Relaxed structures from a DFT study of these cases, among others:
- the reaction 2 N(surface) + 3 H2O(g) → 3 O(surface) + 2 NH3(g) on initially bare GaN(10-10), after replacing 2 N by 3 O at 1.0 places per nm²
- the reaction 2 N(surface) + 3/2 O2(g) → 3 O(surface) + N2(g) on initially bare GaN(10-10), after replacing 2 N by 3 O at 1.0 places per nm²
- the reaction 2 N(surface) + 3 H2O(g) → 3 O(surface) + 2 NH3(g) on initially bare GaN(10-10), after replacing 2 N by 3 O at 2.0 places per nm²
- the reaction 2 N(surface) + 3/2 O2(g) → 3 O(surface) + N2(g) on initially bare GaN(10-10), after replacing 2 N by 3 O at 2.0 places per nm²
- the reaction 2 N(surface) + 3 H2O(g) → 3 O(surface) + 2 NH3(g) on initially bare GaN(10-10), after replacing 2 N by 3 O at 3.0 places per nm²
- the reaction 2 N(surface) + 3/2 O2(g) → 3 O(surface) + N2(g) on initially bare GaN(10-10), after replacing 2 N by 3 O at 3.0 places per nm²
- the reaction 2 N(surface) + 3 H2O(g) → 3 O(surface) + 2 NH3(g) on initially bare GaN(10-10), after replacing 2 N by 3 O at 4.1 places per nm²
- the reaction 2 N(surface) + 3/2 O2(g) → 3 O(surface) + N2(g) on initially bare GaN(10-10), after replacing 2 N by 3 O at 4.1 places per nm²

They can include metastable forms and reference structures, such as a clean host or a free molecule. Learned potentials proposed many of the starting structures, and made any amorphous part.

The surface at one coverage (Ga48N46O3), relaxed in r2SCAN+rVV10 with the first 48 atoms held:
97
Lattice="10.8451 0 0 -4.9375 9.0948 0 0 0 29" pbc="T T F"
N 8.517 0.959 2
N 0.464 2.475 2
N 3.256 3.991 2
N 6.048 5.507 2
N -2.005 7.022 2
N 0.787 8.538 2
Ga 1.319 0.9 2.248
Ga 4.111 2.416 2.248
Ga 6.903 3.932 2.249
Ga -1.15 5.448 2.248
Ga 1.642 6.963 2.248
Ga 4.434 8.479 2.248
Ga 6.825 0.746 2.797
Ga -1.228 2.262 2.797
Ga 1.564 3.777 2.797
Ga 4.356 5.293 2.797
Ga -3.697 6.809 2.797
Ga -0.904 8.325 2.797
N 3.105 0.939 2.881
N 5.897 2.455 2.882
N -2.155 3.97 2.882
N 0.637 5.486 2.881
N 3.429 7.002 2.881
N -4.624 8.518 2.881
N 7.118 0.207 4.729
N -0.935 1.723 4.729
N 1.857 3.238 4.729
N 4.649 4.754 4.729
N -3.404 6.27 4.729
N -0.612 7.786 4.729
Ga -0.011 0.02 4.779
Ga 2.781 1.536 4.779
Ga 5.574 3.052 4.779
Ga -2.48 4.567 4.779
Ga 0.313 6.083 4.779
Ga 3.105 7.599 4.779
N 1.699 0.199 5.649
Ga 8.215 1.515 5.622
N 4.491 1.715 5.649
Ga 0.163 3.03 5.622
N 7.283 3.232 5.65
Ga 2.955 4.546 5.622
N -0.77 4.747 5.649
Ga 5.747 6.062 5.622
N 2.023 6.262 5.649
Ga -2.306 7.577 5.622
N 4.815 7.778 5.649
Ga 0.486 9.093 5.622
N 0.449 2.46 7.447
N 3.277 3.995 7.447
Ga 1.392 0.757 7.509
N 8.534 0.977 7.518
Ga 4.191 2.277 7.509
Ga 6.974 3.79 7.513
Ga -1.087 5.303 7.485
N 6.024 5.502 7.518
Ga 1.73 6.832 7.485
N -2.019 7.013 7.488
Ga 4.515 8.342 7.512
N 0.803 8.546 7.489
Ga 1.557 3.791 8.292
N 0.623 5.511 8.347
Ga -0.919 8.352 8.332
Ga 6.815 0.8 8.371
N 3.105 0.94 8.369
Ga -1.19 2.3 8.434
N 5.878 2.498 8.427
N -2.158 3.993 8.4
Ga 4.304 5.283 8.434
Ga 7.109 6.847 8.371
N 3.412 7.016 8.4
N 6.195 8.558 8.427
N 1.882 3.192 10.015
Ga 0.333 6.045 10.179
N 7.151 0.173 10.28
Ga 2.787 1.525 10.277
Ga 8.358 4.508 10.27
N 7.451 6.224 10.28
Ga 3.159 7.573 10.269
N -0.58 7.728 10.255
Ga -0.001 0.022 10.38
N -0.852 1.791 10.39
Ga 5.566 3.045 10.38
N 4.546 4.722 10.39
Ga 5.347 0.142 10.877
Ga 8.178 1.662 10.926
O -0.734 4.721 10.939
O 2.025 6.219 10.938
Ga 5.644 6.173 10.926
Ga -2.385 7.72 10.877
N 1.718 0.2 11.107
N 4.48 1.699 11.107
N 7.297 3.237 11.139
N 4.802 7.771 11.139
Ga 0.373 3.152 11.23
Ga 2.738 4.437 11.23
O 1.552 3.8 12.513

The surface at one coverage (Ga48N44O6), relaxed in r2SCAN+rVV10 with the first 48 atoms held:
98
Lattice="10.8451 0 0 -4.9375 9.0948 0 0 0 29" pbc="T T F"
N 8.517 0.959 2
N 0.464 2.475 2
N 3.256 3.991 2
N 6.048 5.507 2
N -2.005 7.022 2
N 0.787 8.538 2
Ga 1.319 0.9 2.248
Ga 4.111 2.416 2.248
Ga 6.903 3.932 2.249
Ga -1.15 5.448 2.248
Ga 1.642 6.963 2.248
Ga 4.434 8.479 2.248
Ga 6.825 0.746 2.797
Ga -1.228 2.262 2.797
Ga 1.564 3.777 2.797
Ga 4.356 5.293 2.797
Ga -3.697 6.809 2.797
Ga -0.904 8.325 2.797
N 3.105 0.939 2.881
N 5.897 2.455 2.882
N -2.155 3.97 2.882
N 0.637 5.486 2.881
N 3.429 7.002 2.881
N -4.624 8.518 2.881
N 7.118 0.207 4.729
N -0.935 1.723 4.729
N 1.857 3.238 4.729
N 4.649 4.754 4.729
N -3.404 6.27 4.729
N -0.612 7.786 4.729
Ga -0.011 0.02 4.779
Ga 2.781 1.536 4.779
Ga 5.574 3.052 4.779
Ga -2.48 4.567 4.779
Ga 0.313 6.083 4.779
Ga 3.105 7.599 4.779
N 1.699 0.199 5.649
Ga 8.215 1.515 5.622
N 4.491 1.715 5.649
Ga 0.163 3.03 5.622
N 7.283 3.232 5.65
Ga 2.955 4.546 5.622
N -0.77 4.747 5.649
Ga 5.747 6.062 5.622
N 2.023 6.262 5.649
Ga -2.306 7.577 5.622
N 4.815 7.778 5.649
Ga 0.486 9.093 5.622
Ga 1.407 0.772 7.484
N 8.487 0.937 7.451
Ga 4.186 2.277 7.521
N 0.499 2.488 7.451
Ga 6.962 3.788 7.484
Ga -1.062 5.32 7.484
N 6.018 5.485 7.452
Ga 1.717 6.824 7.52
N -1.97 7.036 7.452
Ga 4.494 8.335 7.484
N 3.249 4.003 7.56
N 0.781 8.55 7.56
Ga -1.233 2.271 8.274
N -2.154 3.967 8.314
Ga -3.701 6.817 8.275
N -4.622 8.514 8.313
N 3.081 0.968 8.428
N 5.887 2.491 8.429
N 0.612 5.515 8.429
N 3.418 7.038 8.428
Ga 6.843 0.79 8.451
Ga 1.518 3.787 8.451
Ga 4.374 5.337 8.451
Ga -0.951 8.334 8.451
N -0.897 1.652 10.004
N -3.365 6.198 10.006
Ga -0.001 0.002 10.125
Ga -2.469 4.548 10.127
Ga 2.807 1.528 10.313
Ga 5.567 3.026 10.314
Ga 0.337 6.074 10.314
Ga 3.098 7.573 10.313
N 7.205 0.247 10.416
N 1.776 3.188 10.416
N 4.736 4.795 10.417
N -0.694 7.735 10.417
O 1.697 0.125 10.92
O 7.348 3.191 10.922
O -0.771 4.671 10.922
O 4.878 7.74 10.92
Ga 5.366 0.104 10.964
Ga 2.898 4.651 10.964
N 4.499 1.701 11.13
N 2.03 6.249 11.13
Ga 8.428 1.633 11.23
Ga -0.053 2.916 11.23
Ga 5.958 6.184 11.231
Ga -2.523 7.467 11.231
O -1.203 2.216 12.506
O -3.676 6.771 12.507

The surface at one coverage (Ga48N42O9), relaxed in r2SCAN+rVV10 with the first 48 atoms held:
99
Lattice="10.8451 0 0 -4.9375 9.0948 0 0 0 29" pbc="T T F"
N 8.517 0.959 2
N 0.464 2.475 2
N 3.256 3.991 2
N 6.048 5.507 2
N -2.005 7.022 2
N 0.787 8.538 2
Ga 1.319 0.9 2.248
Ga 4.111 2.416 2.248
Ga 6.903 3.932 2.249
Ga -1.15 5.448 2.248
Ga 1.642 6.963 2.248
Ga 4.434 8.479 2.248
Ga 6.825 0.746 2.797
Ga -1.228 2.262 2.797
Ga 1.564 3.777 2.797
Ga 4.356 5.293 2.797
Ga -3.697 6.809 2.797
Ga -0.904 8.325 2.797
N 3.105 0.939 2.881
N 5.897 2.455 2.882
N -2.155 3.97 2.882
N 0.637 5.486 2.881
N 3.429 7.002 2.881
N -4.624 8.518 2.881
N 7.118 0.207 4.729
N -0.935 1.723 4.729
N 1.857 3.238 4.729
N 4.649 4.754 4.729
N -3.404 6.27 4.729
N -0.612 7.786 4.729
Ga -0.011 0.02 4.779
Ga 2.781 1.536 4.779
Ga 5.574 3.052 4.779
Ga -2.48 4.567 4.779
Ga 0.313 6.083 4.779
Ga 3.105 7.599 4.779
N 1.699 0.199 5.649
Ga 8.215 1.515 5.622
N 4.491 1.715 5.649
Ga 0.163 3.03 5.622
N 7.283 3.232 5.65
Ga 2.955 4.546 5.622
N -0.77 4.747 5.649
Ga 5.747 6.062 5.622
N 2.023 6.262 5.649
Ga -2.306 7.577 5.622
N 4.815 7.778 5.649
Ga 0.486 9.093 5.622
Ga 1.391 0.769 7.489
N 8.534 0.975 7.481
Ga 4.181 2.284 7.489
N 0.441 2.469 7.481
Ga 6.975 3.801 7.489
N 3.274 4.007 7.481
Ga -1.079 5.316 7.489
N 6.025 5.501 7.481
Ga 1.715 6.832 7.489
N -1.987 7.038 7.481
Ga 4.505 8.347 7.489
N 0.765 8.532 7.481
Ga 6.805 0.783 8.333
Ga 1.544 3.815 8.333
Ga -3.717 6.847 8.333
N 3.115 0.921 8.356
N 5.866 2.513 8.418
N -2.146 3.953 8.356
N 0.605 5.544 8.418
N 3.438 6.985 8.356
N -4.656 8.576 8.418
Ga -1.228 2.261 8.473
Ga 4.357 5.293 8.473
Ga -0.904 8.325 8.473
N 7.16 0.129 10.055
N 1.899 3.161 10.055
N -3.362 6.192 10.055
Ga 2.8 1.502 10.159
Ga -2.461 4.533 10.159
Ga 3.123 7.565 10.159
Ga -0.036 0.065 10.275
Ga 5.549 3.097 10.275
Ga 0.288 6.128 10.275
N -0.955 1.759 10.525
N 4.629 4.791 10.525
N -0.632 7.822 10.525
O 1.73 0.16 10.932
O 4.508 1.668 10.932
O 7.314 3.191 10.932
O -0.753 4.699 10.932
O 2.053 6.223 10.932
O 4.831 7.731 10.932
Ga 5.61 0.115 11.27
Ga 8.016 1.422 11.27
Ga 0.349 3.147 11.27
Ga 2.755 4.454 11.27
Ga 5.933 6.179 11.27
Ga -2.506 7.485 11.27
O 6.804 0.785 12.525
O 1.543 3.817 12.525
O -3.718 6.848 12.525

The surface at one coverage (Ga48N40O12), relaxed in r2SCAN+rVV10 with the first 48 atoms held:
100
Lattice="10.8451 0 0 -4.9375 9.0948 0 0 0 29" pbc="T T F"
N 8.517 0.959 2
N 0.464 2.475 2
N 3.256 3.991 2
N 6.048 5.507 2
N -2.005 7.022 2
N 0.787 8.538 2
Ga 1.319 0.9 2.248
Ga 4.111 2.416 2.248
Ga 6.903 3.932 2.249
Ga -1.15 5.448 2.248
Ga 1.642 6.963 2.248
Ga 4.434 8.479 2.248
Ga 6.825 0.746 2.797
Ga -1.228 2.262 2.797
Ga 1.564 3.777 2.797
Ga 4.356 5.293 2.797
Ga -3.697 6.809 2.797
Ga -0.904 8.325 2.797
N 3.105 0.939 2.881
N 5.897 2.455 2.882
N -2.155 3.97 2.882
N 0.637 5.486 2.881
N 3.429 7.002 2.881
N -4.624 8.518 2.881
N 7.118 0.207 4.729
N -0.935 1.723 4.729
N 1.857 3.238 4.729
N 4.649 4.754 4.729
N -3.404 6.27 4.729
N -0.612 7.786 4.729
Ga -0.011 0.02 4.779
Ga 2.781 1.536 4.779
Ga 5.574 3.052 4.779
Ga -2.48 4.567 4.779
Ga 0.313 6.083 4.779
Ga 3.105 7.599 4.779
N 1.699 0.199 5.649
Ga 8.215 1.515 5.622
N 4.491 1.715 5.649
Ga 0.163 3.03 5.622
N 7.283 3.232 5.65
Ga 2.955 4.546 5.622
N -0.77 4.747 5.649
Ga 5.747 6.062 5.622
N 2.023 6.262 5.649
Ga -2.306 7.577 5.622
N 4.815 7.778 5.649
Ga 0.486 9.093 5.622
Ga 1.401 0.748 7.494
N 8.465 0.944 7.481
Ga 4.189 2.292 7.502
N 0.472 2.46 7.474
Ga 6.964 3.799 7.503
N 3.297 4.026 7.481
Ga -1.068 5.296 7.494
N 5.997 5.492 7.481
Ga 1.721 6.84 7.502
N -1.996 7.007 7.474
Ga 4.495 8.346 7.502
N 0.828 8.573 7.481
Ga 9.591 2.274 8.309
Ga 1.569 3.806 8.309
Ga 7.122 6.821 8.309
Ga -0.9 8.354 8.309
N 3.109 0.946 8.373
N 5.873 2.499 8.448
N 8.682 3.971 8.374
N 0.641 5.493 8.373
N 3.405 7.046 8.448
N 6.213 8.519 8.373
Ga 6.808 0.778 8.515
Ga 4.339 5.326 8.514
O 9.761 1.463 9.977
O 2.156 3.222 9.977
O 7.292 6.01 9.976
O -0.313 7.769 9.976
Ga 2.762 1.453 10.243
Ga -2.4 4.539 10.243
Ga 0.293 6.001 10.243
Ga -4.869 9.086 10.243
Ga 5.558 3.081 10.286
Ga 3.089 7.628 10.286
N 7.103 0.233 10.566
N 4.635 4.781 10.566
O 4.519 1.661 10.948
O 7.314 3.179 10.947
O 2.05 6.209 10.947
O 4.845 7.726 10.947
N 1.672 0.249 11.105
N -0.797 4.797 11.105
Ga 8.384 1.635 11.29
Ga 2.761 4.47 11.291
Ga 5.916 6.182 11.29
Ga 0.292 9.018 11.291
Ga -0.054 3.429 12.122
Ga -2.523 7.976 12.122
O 9.581 2.144 12.563
O 1.682 3.744 12.563
O 7.112 6.691 12.563
O -0.786 8.291 12.563

The surface at one coverage (Ga48N36O18), relaxed in r2SCAN+rVV10 with the first 48 atoms held:
102
Lattice="10.8451 0 0 -4.9375 9.0948 0 0 0 29" pbc="T T F"
N 8.517 0.959 2
N 0.464 2.475 2
N 3.256 3.991 2
N 6.048 5.507 2
N -2.005 7.022 2
N 0.787 8.538 2
Ga 1.319 0.9 2.248
Ga 4.111 2.416 2.248
Ga 6.903 3.932 2.249
Ga -1.15 5.448 2.248
Ga 1.642 6.963 2.248
Ga 4.434 8.479 2.248
Ga 6.825 0.746 2.797
Ga -1.228 2.262 2.797
Ga 1.564 3.777 2.797
Ga 4.356 5.293 2.797
Ga -3.697 6.809 2.797
Ga -0.904 8.325 2.797
N 3.105 0.939 2.881
N 5.897 2.455 2.882
N -2.155 3.97 2.882
N 0.637 5.486 2.881
N 3.429 7.002 2.881
N -4.624 8.518 2.881
N 7.118 0.207 4.729
N -0.935 1.723 4.729
N 1.857 3.238 4.729
N 4.649 4.754 4.729
N -3.404 6.27 4.729
N -0.612 7.786 4.729
Ga -0.011 0.02 4.779
Ga 2.781 1.536 4.779
Ga 5.574 3.052 4.779
Ga -2.48 4.567 4.779
Ga 0.313 6.083 4.779
Ga 3.105 7.599 4.779
N 1.699 0.199 5.649
Ga 8.215 1.515 5.622
N 4.491 1.715 5.649
Ga 0.163 3.03 5.622
N 7.283 3.232 5.65
Ga 2.955 4.546 5.622
N -0.77 4.747 5.649
Ga 5.747 6.062 5.622
N 2.023 6.262 5.649
Ga -2.306 7.577 5.622
N 4.815 7.778 5.649
Ga 0.486 9.093 5.622
Ga 1.353 0.757 7.496
N 8.543 0.979 7.471
Ga 4.16 2.259 7.502
N 0.512 2.504 7.475
Ga 6.927 3.779 7.506
N 3.29 3.999 7.466
Ga -1.116 5.305 7.496
N 6.074 5.527 7.471
Ga 1.692 6.806 7.502
N -1.957 7.051 7.475
Ga 4.458 8.326 7.505
N 0.821 8.546 7.466
Ga -1.2 2.32 8.313
Ga -3.668 6.868 8.313
Ga 6.866 0.739 8.405
N 3.04 0.939 8.423
N 5.864 2.404 8.416
Ga 1.586 3.84 8.396
N 8.603 4.003 8.363
Ga 4.398 5.287 8.405
N 0.571 5.487 8.423
N 3.396 6.951 8.416
Ga -0.882 8.387 8.396
N 6.134 8.55 8.363
O 7.575 0.154 10.061
O -0.852 2.631 10.127
O 2.292 3.391 10.067
O 5.106 4.702 10.061
O -3.32 7.178 10.127
O -0.177 7.938 10.067
Ga 2.657 1.573 10.214
Ga 0.189 6.12 10.214
Ga 5.526 2.898 10.267
Ga 8.635 3.908 10.313
Ga 3.058 7.445 10.267
Ga 6.166 8.455 10.313
O 1.134 0.839 11.016
O 4.342 1.614 11.001
O 7.232 2.883 11.038
O -1.334 5.386 11.016
O 1.873 6.161 11.001
O 4.763 7.431 11.038
Ga 7.727 1.136 11.771
Ga -0.046 2.166 11.794
Ga 2.322 4.408 11.767
Ga 5.259 5.684 11.771
Ga -2.514 6.713 11.794
Ga -0.147 8.956 11.767
O 9.385 1.249 12.426
O 6.916 5.797 12.426
O 6.364 0.237 12.513
O 0.92 3.521 12.456
O 3.896 4.784 12.513
O -1.549 8.069 12.456
